Computed values

According to DFT-HSE06, ScZrSnC(10-10) surface (No. 186) (film 11.6 angstroms in thickness) (remark: doubtful) has a density of electronic states g(E) within roughly 0.2 eV on either side of the Fermi level of 0.305 states/eV per atom.